Simulation summary

| Compound | Case | Method | net Hirshfeld charge on the Rh atom [e] | Cyclopentadienyl Hirshfeld charge q(Cp) [e] | Hirshfeld charge on the C2H4 ligand [e] | Hirshfeld spin on Rh | Hirshfeld spin population of the cyclopentadienyl (Cp) group | Hirshfeld spin population on the ethylene ligand |
|---|---|---|---|---|---|---|---|---|
| gaseous RhCp(C2H4)⁻ | doublet, anion of: (cyclopentadienyl)(ethylene)rhodium | ωB97X-D3(BJ) | 0.15 | -0.63 | -0.52 | 0.82 | 0.15 | 0.03 |
| gaseous RhCp(C2H4)⁺ | doublet, cation of: (cyclopentadienyl)(ethylene)rhodium | ωB97X-D3(BJ) | 0.50 | 0.35 | 0.16 | 0.63 | 0.27 | 0.11 |